First-principles data

PBEsol run on bismuth telluride iodide, nanosheet finished: effective mass of electrons = 0.17 mₑ
AM05 run on cubic perovskite barium titanium oxide, [110] axis strained uniaxially by -3.6% (remark: doubtful) finished: harmonic average of the effective mass of holes over crystal directions = 1.121 mₑ